Simulation summary

Zr<sub>3</sub>STe<sub>5</sub> (space group P3m1), (0001)-plane biaxial strain: -3% by PBE+D3(BJ) => volume per atom 26 Å³/atom
In<sub>2</sub>GaP<sub>3</sub> (space group I-4m2) by PET-OMat-S (machine-learned potential) => volume per atom 24 Å³/atom
TiTaSi<sub>4</sub> (space group F222), (010)-plane biaxial strain: -2% by r2SCAN meta-GGA => volume per atom 14 Å³/atom
rhombohedral LiNiO<sub>2</sub> by GGA-PBEsol => volume per atom 8 Å³/atom